| Crystal | Space group | Functional | Remark | Result |
|---|---|---|---|---|
| chalcopyrite magnesium germanium phosphide | - | DFT-r2SCAN | - | total magnetic moment per atom 0.00 Bohr magnetons per atom |
| CoZrRuO6 | P21 | r2SCAN+U | the magnetic order is undecided | site magnetic moment (max.) 1.36 μB; saturation magnetic polarisation J_s 0.00 T |
| NH4Cu2F5·NH3 | Cc | r2SCAN+rVV10 | - | site magnetic moment (max.) 0.76 μB; saturation magnetic polarisation J_s 0.00 T; energy gain of the FM state over the most stable alternative spin configuration -56 meV per magnetic atom |
| ZnGa2HfS6 | C2 | r2SCAN+rVV10 | - | atomic volume 21.6 Å3/atom |
| ScTiSi | I4/mmm | DFT-r2SCAN | - | calculated energy band gap 0.00 eV |
| Sb2Si3S6 | P-1 | r2SCAN+rVV10 | - | compression modulus 19 GPa |
| Ti16OsCu5Te2 | P1 | HSE06+D3 | - | site magnetic moment (max.) 0.16 μB; saturation magnetic polarisation J_s 0.03 T |
| HfNb2O5 | P-1 | DFT-r2SCAN | - | density 6.57 g/cm³; decomposition energy (negative if stable) 46 meV per atom; cohesive energy per atom 7.18 eV per atom |
| HgSiS2F6 | P-1 | HSEsol | - | atomic volume 15.0 Å3/atom |
| Ni3ZrO5 | Pc | r2SCAN+U | - | site magnetic moment (max.) 1.67 μB; saturation magnetic polarisation J_s 0.00 T; energy gain of the FM state over the most stable alternative spin configuration -91 meV per magnetic atom |
| Li2TcI6 | P-31m | DFT-r2SCAN | - | calculated energy band gap 0.89 eV |
| AlSi3 | Pmma | DFT-r2SCAN | - | calculated energy band gap 0.00 eV |
| zinc zirconate (ZnZrO3) | Pc | DFT-r2SCAN | - | atomic volume 11.7 Å3/atom |
| Ba2VP4 | I-42d | DFT-r2SCAN | - | total magnetic moment per atom 0.14 Bohr magnetons per atom |
| Sc2SnO4 | Pca21 | r2SCAN+rVV10 | - | formation energy from the elements -3.14 eV per atom |
| Zr3Se5 | P-1 | r2SCAN+rVV10 | - | density 5.75 g/cm³; decomposition energy (negative if stable) -9 meV per atom; cohesive energy per atom 5.53 eV per atom; total DOS at the Fermi energy 0.29 per eV per atom |